Simulation summary

DFT (PBEsol) run on MgZnO2 [P3m1, No. 156], -3% biaxial strain parallel to (10-10), zero out-of-plane strain finished: direction-averaged hole mass mh (harmonic mean) = 1.201 m₀, E(ε) − E(0) = 23.87 meV/atom, avg. in-plane stress (+ = tension) = -14.36 GPa